| crystal | symmetry | system | functional | theoretical largest energy gap near the Fermi level [eV] | theoretical highest occupied to lowest unoccupied eigenvalue gap [eV] |
|---|---|---|---|---|---|
| Cs3ZnBr5 | I4/mcm | Cu substituting for Zn, 1 in 4 | DFT-PBEsol | 3.422 | 0.000 |